First-principles data

DFT-r2SCAN predicts that Re4Hf9As [P63/mmc] has a shear modulus of 68 GPa and a Young's modulus of 177 GPa.
r2SCAN+rVV10 predicts that TaTl3Se4 [I-43m] has a volume of 30.5 Å³ per atom.
r2SCAN+U gives UNa2Se3 [C2/m] (remark: the magnetic order is undecided) a net magnetic moment of 0.33 μB per atom.
DFT-r2SCAN predicts that Ni2NaO3 [P-3m1] has a density of 5.48 g/cm³, an energy above competing phases of 31 meV/atom, a cohesive energy of 4.44 eV/atom and a states at Fermi level of 0.42 per eV per atom.
Boltzmann equation in r2SCAN+rVV10, with Cd's mass set to 200.6 predicts that Hg3CdTe4 [P-43m] (temperature: 300, mass of: Cd, mass: 200.6) (remark: without scattering by electrons) has a lattice thermal conductivity along b at 300 K by the Boltzmann equation in r2SCAN, with one element's mass changed of 0.67 W/(m K) and a lattice thermal conductivity along c at 300 K by the Boltzmann equation in r2SCAN, with one element's mass changed of 0.67 W/(m K).
DFT-r2SCAN predicts that ScGe2 [Cmmm] has a volume of 19.0 Å³ per atom.
Boltzmann equation in r2SCAN, with Sc's mass set to 175 gives Sc2SrO4 [Cmcm] (temperature: 300, mass of: Sc, mass: 175.0) a mean lattice thermal conductivity at 300 K by the Boltzmann equation in r2SCAN, with one element's mass changed of 7.80 W/(m K), a lattice thermal conductivity in its best direction at 300 K by the Boltzmann equation in r2SCAN, with one element's mass changed of 10.24 W/(m K), a lattice thermal conductivity in its worst direction at 300 K by the Boltzmann equation in r2SCAN, with one element's mass changed of 6.37 W/(m K), a ratio of the best direction's lattice thermal conductivity to the worst's at 300 K by the Boltzmann equation in r2SCAN, with one element's mass changed of 1.61, a mean lattice thermal conductivity with one isotope of each element at 300 K by the Boltzmann equation in r2SCAN, with one element's mass changed of 7.81 W/(m K) and a mean width of the phonons, as a share of their frequency, at 300 K by the Boltzmann equation in r2SCAN, with one element's mass changed of 2.15 %.
Boltzmann equation in r2SCAN gives InMg2CuSe4 [I-42m] (temperature: 300) a mean lattice thermal conductivity at 300 K by the Boltzmann equation in r2SCAN of 6.67 W/(m K), a lattice thermal conductivity in r2SCAN at 300 K in the worst direction of 5.84 W/(m K), a ratio of the lattice thermal conductivity in r2SCAN at 300 K in the best direction to that in the worst of 1.21, a mean width of the phonons, as a share of their frequency, in r2SCAN at 300 K of 1.5 % and a share of the lattice thermal conductivity that is tunnelling between modes at 300 K by the Boltzmann equation in r2SCAN of 2.00 %.